DFT results

Q: What does r2SCAN with HSE06 band edges give for Cr at an interstitial site in diamond (C) (remark: a lower state may be missing; such peaks were too low in GaN)?
A: The emission peak energy for radiative hole capture in charge state -1 is 3.66 eV.

Task: estimate the LAK on r2SCAN geometries result for an O atom (bonded to 1 In, 2 Ga and 1 Zn; to 1 In, 1 Ga and 1 Zn without the defect; 2.39 Å from the defect) at interstitial H (charge -1; as H on metal; nearest metals Ga at 1.7 Å, Zn at 1.7 Å, Ga at 2.5 Å, Zn at 2.7 Å and Ga at 3.0 Å) in amorphous In-Ga-Zn oxide (In:Ga:Zn = 1:2:1) (remark: such values missed their lab check; a learned potential made the glass; usually not the lowest form at this charge; includes a lasting rearrangement of the glass).
Answer: ¹⁷O quadrupole coupling C_Q (eQV_zz/h) -2.50 MHz

Task: estimate the DD-PBE0 on HSE06 geometries result for interstitial Fe in 4H-SiC (space group P63mc) (4H polytype, charge 0, spin 1, about C3v symmetry).
Answer: sum of C atomic spin populations 0.38 electrons, sum of Fe atomic spin populations 1.55 electrons and sum of Si atomic spin populations 0.06 electrons

Q: What does HSE06 give for an adatom of Au on free-standing monolayer MoS2 (2H) under 2% biaxial tension?
A: The stable charge state at midgap Fermi level is 0.00 e, the maximum stable charge state is 1 e and the minimum stable charge state is 0.00 e.

Q: What does rev-vdW-DF2 give for CH3CH2CH2 adsorbed on Si-terminated hexagonal MoSi2(10-11)?
A: The Bader net charge Q_ads is -0.60 e, the work-function difference between the surface with and without the adsorbate, one adsorbate per 1.07 nm² is -0.47 eV and the top harmonic vibrational frequency of the adsorbed species is 3005 cm^-1.

Task: estimate the rev-vdW-DF2 result for CH3CH2CH2/Mo(321).
Answer: closest C(ads)–Mo(surf) contact 2.26 Å, closest H(ads)–Mo(surf) contact 1.98 Å, longest C-C bond length in the adsorbate 1.53 Å and r(C–H) within the adsorbate 1.18 Å

Q: What does PBEsol ΔSCF on r2SCAN+rVV10 geometries give for a C atom (in C5MoO5; bonded to O and Mo, and to 2 Ru and Al of the surface) of reacted Mo(CO)6 (split into C5MoO5 (on Al and Ru) and CO (on Al and Ru)) on bare RuAl(110) (coverage 1.00 per nm²) (remark: not checked against measurements; other products may be lower)?
A: The chemical shift ΔE_b of the C 1s photoelectron line after adding the work function of the surface without adsorbates, taking C attached to O and Mo in gas-phase Mo hexacarbonyl as zero is -3.37 eV.

Q: What does PBE0-D3(BJ)//ωB97X-D3(BJ) give for gaseous MoI5 (name: molybdenum pentaiodide) (remark: not checked against measurements; probably a little low, as the bonds to iodine come out too short)?
A: The E(neutral) − E(anion) with both at the neutral equilibrium geometry is 3.41 eV and the first VDE of the corresponding monoanion is 3.91 eV.

Task: estimate the r2SCAN+rVV10//rev-vdW-DF2 result for the reaction Ru(C6H6)(chd)* → Ru(C6H6)* + chd* on Ru(0001) precovered with 1.3 chd per nm² (1.59 nm² cell, chd: 1,3-cyclohexadiene) (remark: the same calculation in rev-vdW-DF2 missed its lab check on clean surfaces' barriers; the search may have missed a lower arrangement of the layer; only an estimate, as no saddle converged).
Answer: energy barrier for the surface reaction from the adsorbed initial state 3.71 eV and apparent activation energy relative to the gas-phase reactant 2.19 eV

Task: estimate the optB88-vdW//r2SCAN+rVV10 result for the reaction AlMe3 → AlMe2* + Me* (AlMe3 = trimethylaluminium) on Cu2O(100) with 5.6 bridging OH per nm² (a model of copper's native oxide) (1.43 nm² cell) (remark: not checked against measurements).
Answer: reaction energy before product desorption, relative to the separated reactants, with the surface annealed -0.72 eV

Task: estimate the LAK ΔSCF on r2SCAN geometries result for a Zn atom (neighbours O at 1.84, 1.89 and 1.95 Å; nearest metal Ga at 2.91 Å; 2.4 Å from the defect) at an O vacancy (charge +2; the missing O was bonded to 1 Ga and 2 Zn; nearest metals Zn at 2.4 Å, Zn at 2.6 Å, Ga at 2.8 Å, Ga at 3.4 Å and Ga at 3.4 Å) in amorphous InGaZnO_x (In/Ga/Zn molar ratio 1/3/2) (remark: not checked against measurements; a learned potential made the glass; without the cell's charged background, about 0.2 eV higher per unit of positive charge).
Answer: Zn 2p core-level binding energy shift relative to the Zn average in the defect-free film 0.31 eV

Task: estimate the HSE06 + Boltzmann transport with a constant relaxation time result for B2 LiPd (relaxed using the r2SCAN functional) (remark: the same calculation in r2SCAN missed its lab check on Hall coefficients for a constant mean free path).
Answer: low-field ordinary Hall constant at 295 K (positive if hole-like) -1.49 ×10⁻¹⁰ m³/C

Task: estimate the LDA result for wurtzite ZnO with Ti on 4.17% of the cation sites and compensating vacancies on 4.17% of the cation sites (stress-free, one quasi-random Zn44Ti2O48 cell) (remark: not checked against measurements).
Answer: longitudinal wave velocity along the c axis at constant electric displacement 6.14 km s⁻¹

Q: What does r2SCAN+rVV10//rev-vdW-DF2 give for CHCO* → CH* + CO* on Pt(111) (remark: the same calculation in rev-vdW-DF2 missed its lab check)?
A: The energy barrier for the surface reaction from the adsorbed initial state is 0.69 eV.

Task: estimate the LDA result for HfO2 (polar orthorhombic, No. 29) doped with Ga and Nb on 12.5% and 12.5% of the cation sites respectively (no applied stress, one quasirandom Hf24Ga4Nb4O64 supercell, lowest-energy route found for polarity inversion of 32 f.u., path unconstrained) (remark: not checked against measurements; the saddle is unconfirmed).
Answer: ferroelectric switching barrier 16.2 meV per formula unit

Q: What does LAK on r2SCAN geometries give for cubic SiC (3C, F-43m) with 3.12% of the carbon atoms replaced by bismuth (1.5×10²¹ cm⁻³) (non-SOC calculation, ordered array of neutral impurities, host at its undoped r2SCAN lattice constants) (remark: not checked against measurements; the valence band edge is ill-defined)?
A: The energy shift upon doping of the lowest component of the split valence band maximum is -0.406 eV, the spectral weight of the lowest sublevel of the split valence band edge is 58 %, the dopant-induced energy shift of the second-lowest-lying state split from the valence-band edge is 0.669 eV and the second-lowest-sublevel spectral weight of the split valence band edge E_v is 38 %.

Q: What does a collision-limit estimate on PBE0-D3(BJ) give for the gas-phase reaction WOF4(SMe2) → WOF4 + Me2S (remark: not checked against measurements)?
A: The log10 of the upper-bound first-order rate constant (s⁻¹) in the high-pressure limit at 200 °C is 9.5, the log10 of the upper-bound first-order rate constant (s⁻¹) in the high-pressure limit at 300 °C is 11.0 and the log10 of the upper-bound first-order rate constant (s⁻¹) in the high-pressure limit at 400 °C is 12.0.

Q: What does r2SCAN+rVV10 give for perovskite SrTiO3 ((001) film clamped to the lattice of SrNbO3, space group Ima2) (remark: not checked against measurements)?
A: The ECN of Ti is 5.1, the maximum Ti displacement from the ideal position is 0.21 Å and the maximum O displacement from the ideal position is 0.19 Å.

Task: estimate the PBEsol ΔSCF on r2SCAN+rVV10 geometries result for a surface Al atom (bonded to 4 O and F, and to Cl of the adsorbate; 1.7 Å below the adsorbate-free surface's top heavy atom) beside intact adsorbed ZrCl4 on amorphous Al2O3 with 7.2 F per nm² (coverage 0.90 per nm²) (remark: its lab check passed, but had no case like this; one small patch, and a learned potential made the glass; the surface is metastable, as it has a lower form; its calibration, in a metal, may not carry over; a bond of the surface opens).
Answer: Al 2p3/2 BE (vs. E_vac of the adsorbate-free surface, one-point calibration to experiment) 81.29 eV

Task: estimate the ωB97M-V/C-PCM//B3LYP-D4 result for the wet-etch step in which HF in water breaks the Si-O bond of the SiO2 cluster model Si(OSiH3)3-OSiH3 (3 extra explicit H2O, [etchant] = 1 M, associative pathway) (remark: this method missed its lab check; the change with temperature is unreliable).
Answer: per-bond log10 TST rate (rate in s⁻¹) for 1 M etchant at T = 80 °C -0.5

Task: estimate the r2SCAN+rVV10 on rescaled r2SCAN geometries result for Ni2Si (space group Pnma).
Answer: E_f -0.55 eV/atom
Measurements on it find a formation enthalpy of -33.6 kcal/mol (298 K).

Task: estimate the transition-state theory on RPBE with PBEsol's prefactor result for an isolated Mo adatom at a close-packed step edge of Rh(100) (remark: the same calculation in r2SCAN+rVV10 missed its lab check on barriers).
Answer: hop frequency per pathway for crossing the descending step at 25 °C 1.5e-16 s⁻¹, hop frequency per pathway for crossing the descending step at 100 °C 7.4e-11 s⁻¹, hop frequency per pathway for crossing the descending step at 250 °C 0.00022 s⁻¹ and hop frequency per pathway for crossing the descending step at 400 °C 0.88 s⁻¹

Task: estimate the ωB97M-V//ωB97X-D3(BJ) result for the gas-phase fragmentation reaction [Zr(OH)2]⁺ → [OH]⁺ + Zr(OH) (remark: not checked against measurements).
Answer: dissociation energy D_0 12.25 eV

Task: estimate the rev-vdW-DF2 result for the Mo_Nb defect 4.1 Å beneath the Si-terminated (10-12) surface of NbSi2.
Answer: Δz of Mo from the topmost clean-surface atoms (positive outward) -4.16 Å, Mo offset from the lattice site 0.02 Å, shortest Mo–Si distance 2.59 Å, Bader charge on Mo 0.22 e and max. host atom displacement 0.04 Å

Task: estimate the HSE06 result for a Li substitutional on Ga in beta-Ga2O3 (4-coordinate Ga site, mean Ga–O bond length 1.84 Å, spin-only moments 1 μB (charge -1) and 0 μB (charge -2), charge -2 in a higher-lying local minimum) (remark: such values missed their lab check).
Answer: emission FWHM at 0 K for electron capture in charge state -1 0.60 eV

Q: What does RPBE give for diffusion of Ir-site Si via Ir vacancies in fcc Ir (path: the lowest for long-range travel) (remark: the same calculation in PBEsol missed its lab check)?
A: The lowest principal component of the activation elastic dipole tensor, transition state minus the orientation average of the ground state (positive if the crystal expands) is 2.1 eV, the ΔP_2 (ΔP_1 ≤ ΔP_2 ≤ ΔP_3), principal values of the saddle-point elastic dipole minus the orientation-averaged ground-state dipole, positive = expansive is 2.4 eV and the max. principal value of the migration dipole tensor, transition state minus orientational average of the ground state (> 0 for expansion) is 14.3 eV.

Q: What does r²SCAN give for fcc Cu symmetric tilt Σ5 (210)/[001] GB with C solute (1 solute atom per 0.86 nm²) (remark: this method missed its lab check)?
A: The lowest segregation energy, referenced to an interstitial site in bulk Cu (negative values favour segregation) is -0.82 eV.

Task: estimate the one-shot HSE06 on r2SCAN+rVV10 orbitals and geometries result for a free-standing Hf0.5Zr0.5O2 slab (parent phase: polar orthorhombic Pca21, orientation: (101), cation layers: 8) (polar axis c, Hf and Zr in alternate planes, in-plane lattice relaxed, with areas as cut, with 1 × (OH⁻ added on the positive face and H⁺ added on the negative face) per 37 Å² cell) (remark: not checked against measurements; sensitive to the arrangement of H; the k-mesh can miss a band edge).
Answer: ionization energy at the positive polar face 7.00 eV, ionization energy of the negative polar surface 7.05 eV, electron affinity χ of the positively poled surface 1.42 eV, E_vac − E_CBM at the negative polar face 1.47 eV and calculated energy gap (counting any surface states) 5.58 eV

Q: What does ωB97M-V//ωB97X-D3(BJ) give for gaseous Si(OtBu)2 (name: bis(tert-butoxo)silicon)?
A: The energy change of the cation on relaxation from the neutral geometry is -0.57 eV.

Q: What does r2SCAN on HSE06 geometries give for a B substitutional on Si neighboring H at an interstitial site in alpha-quartz O2Si (charge +1, spin 1/2, about C1 symmetry, nucleus: B with 4 O at 1.37 to 1.60 Å, part of the defect, 1.48 Å from the atom with the most spin) (remark: HSE06, which gave the structure, may spread the hole too far; in a test radical the isotropic part was over 25% off the all-electron value)?
A: The isotropic component of the boron-11 hyperfine interaction is -20.3 MHz and the axial part b of the boron-11 hyperfine tensor (where A∥ = a + 2b) is -2.22 MHz.

Q: What does HISS give for an O vacancy near the interface of SiO2 on 4H-SiC, polar (0001)/(000-1) faces (1.7 Å deep in a-SiO2 on C-face 4H-SiC (000-1), interface 2, 2 Si neighbours) (remark: one site in one model; shallow levels aren't counted)?
A: The stable charge state at the VBM of 4H-SiC is 2 e and the equilibrium defect charge with E_F aligned to the bottom of the conduction band of 4H-SiC is -1 e.

Task: estimate the r²SCAN result for the F dopant at the O site of amorphous In-Zn-O with cation ratio In:Zn = 5:1 (O site with Zn–O = 1.93 Å and In–O = 2.10, 2.14 Å before defect formation, E_F = E_CBM, chemical potentials from ½F2 and ½O2) (remark: a learned potential made the glass; not checked against measurements; one site in one model; the ion has left its site, so it's more like an interstitial near a neutral vacancy; in a larger cell the conduction band may take its electrons; includes a lasting rearrangement of the glass).
Answer: E^f (q = -1) 0.63 eV